Calculated properties

a learned potential, on a structure that the potential relaxed and DFT didn't gives Li6SiAs (space group P4/mmm) a V_MLIP (MLIP-relaxed geometry, not DFT-relaxed) of 14.32 Å3/atom, an E_f (MLIP energy and geometry, not DFT-relaxed) of -0.491 eV per atom and a MLIP energy above competing phases (MLIP-relaxed structure, no DFT relaxation) of 57 meV per atom.

a learned potential, on a structure that the potential relaxed and DFT didn't predicts that Na₄BaTe₂ (sodium barium telluride) (space group #6) has a V_MLIP (MLIP-relaxed geometry, not DFT-relaxed) of 36.70 Å3/atom, an E_f (MLIP energy and geometry, not DFT-relaxed) of -1.022 eV per atom and a MLIP energy above competing phases (MLIP-relaxed structure, no DFT relaxation) of 50 meV per atom.

a learned potential, on a structure that the potential relaxed and DFT didn't predicts that WBeB (tungsten beryllium boride) (space group #187) has a V_MLIP (MLIP-relaxed geometry, not DFT-relaxed) of 9.20 Å3/atom, an E_f (MLIP energy and geometry, not DFT-relaxed) of -0.262 eV per atom and a MLIP energy above competing phases (MLIP-relaxed structure, no DFT relaxation) of 34 meV per atom.

a learned potential, on a structure that the potential relaxed and DFT didn't gives Sc5ZrReRu (space group Cm) a V_MLIP (MLIP-relaxed geometry, not DFT-relaxed) of 20.79 Å3/atom, an E_f (MLIP energy and geometry, not DFT-relaxed) of -0.166 eV per atom and a MLIP energy above competing phases (MLIP-relaxed structure, no DFT relaxation) of 95 meV per atom.